Calculated properties

According to HSE06 ΔSCF on r2SCAN+rVV10 geometries, a surface Hf atom (bonded to 6 O and H; 1.6 Å below the adsorbate-free surface's top heavy atom; one of 2 alike) beside intact adsorbed SiH3(NiPr2) on monoclinic HfO2(-111) hydroxylated to 2.3 bridged and 2.3 terminal OH groups/nm² (coverage 0.76 per nm²) (remark: its lab check passed, but had no case like this; its calibration, in a metal, may not carry over; less sure for a transition metal in a compound) has a Hf 4f7/2 core-electron binding energy (CEBE) from the adsorbate-free substrate's vacuum level on a scale anchored to one measured line of 21.37 eV.

At the HSE06 ΔSCF on r2SCAN+rVV10 geometries level, a Hf atom (in H5HfO3Si; bonded to 3 O, and to 2 O of the surface) of the adsorbed product of the step Hf-O-H* + SiH3(NiPr2) → Hf-O-SiH3* + HNiPr2 (earlier: HfCl4 binds at O-H and loses Cl as HCl, then H2O replaces the grafted group's Cl with OH, releasing HCl (three times)) on silanol-terminated SiO2 (α-cristobalite, (101) face) with 4.9 single ≡Si–OH sites per nm² (coverage 0.61 per nm²) (remark: its lab check passed, but had no case like this; its calibration, in a metal, may not carry over; the product may have lower forms; less sure for a transition metal in a compound) shows a Hf 4f7/2 core-electron binding energy (CEBE) from the adsorbate-free substrate's vacuum level on a scale anchored to one measured line of 22.78 eV.

According to r2SCAN ΔSCF on r2SCAN+rVV10 geometries, a Hf atom (in C6H18HfN3; bonded to 3 N, and to 2 O of the surface) of the adsorbed product of the step O-H* + Hf(NMe2)4 → O-Hf(NMe2)3* + HNMe2 on AlN(10-10) with coadsorbed OH and H, one on each first-layer Al and N atom, respectively (coverage 1.08 per nm²) (remark: its lab check passed, but had no case like this; the surface is metastable, as it has a lower form; its calibration, in a metal, may not carry over; the product may have lower forms; less sure for a transition metal in a compound) has a Hf 4f7/2 core-electron binding energy (CEBE) from the adsorbate-free substrate's vacuum level on a scale anchored to one measured line of 19.72 eV.

At the HSE06 ΔSCF on r2SCAN+rVV10 geometries level, a Hf atom (bonded to 4 Cl, and to 2 N of the surface) of intact adsorbed HfCl4 on (10-10) face of beta-Si3N4 bearing 4.5 NH2 and 4.5 NH species per square nanometre (coverage 0.76 per nm²) (remark: its lab check passed, but had no case like this; its calibration, in a metal, may not carry over; less sure for a transition metal in a compound) shows a Hf 4f7/2 core-electron binding energy (CEBE) from the adsorbate-free substrate's vacuum level on a scale anchored to one measured line of 21.12 eV.

According to PBEsol ΔSCF on r2SCAN+rVV10 geometries, a Hf atom (in C6H18HfN3; bonded to 3 N, and to 3 O of the surface) of the adsorbed product of the step Hf(NMe2)4 → Hf(NMe2)3* + NMe2* on ZrO2(-111) (monoclinic, clean surface) (coverage 0.75 per nm²) (remark: its lab check passed, but had no case like this; its calibration, in a metal, may not carry over; the product may have lower forms; less sure for a transition metal in a compound) has a Hf 4f7/2 core-electron binding energy (CEBE) from the adsorbate-free substrate's vacuum level on a scale anchored to one measured line of 20.62 eV.

At the PBEsol ΔSCF on r2SCAN+rVV10 geometries level, a Hf atom (bonded to 4 Cl, and to O of the surface) of intact adsorbed HfCl4 on (2×2)-O_hcp/Ru(0001) at θ_O = 0.25 (coverage 0.99 per nm²) (remark: its lab check passed, but had no case like this; its calibration, in a metal, may not carry over; less sure for a transition metal in a compound) shows a Hf 4f7/2 core-level binding energy (CLBE, Fermi-level reference, aligned to one measured peak) of 15.92 eV.

At the RPBE ΔSCF on r2SCAN+rVV10 geometries level, a Hf atom (in Cl3Hf; bonded to 3 Cl, and to 3 N of the surface) of the adsorbed product of the step N-H* + HfCl4 → N-HfCl3* + HCl on (111) surface of TiN with a full NH overlayer where the next nitrogen layer would lie (coverage 1.08 per nm²) (remark: its lab check passed, but had no case like this; an idealized termination; its calibration, in a metal, may not carry over; the product may have lower forms; less sure for a transition metal in a compound) shows a Hf 4f7/2 core-level binding energy (CLBE, Fermi-level reference, aligned to one measured peak) of 15.95 eV.

According to PBEsol ΔSCF on r2SCAN+rVV10 geometries, a Hf atom (in Cl3Hf; bonded to 3 Cl, and to 2 O of the surface) of the adsorbed product of the step HfCl4 → HfCl3* + Cl* on clean (111) facet of bixbyite-structured In2O3 (coverage 0.56 per nm²) (remark: its lab check passed, but had no case like this; its calibration, in a metal, may not carry over; the product may have lower forms; less sure for a transition metal in a compound) has a Hf 4f7/2 core-electron binding energy (CEBE) from the adsorbate-free substrate's vacuum level on a scale anchored to one measured line of 21.29 eV.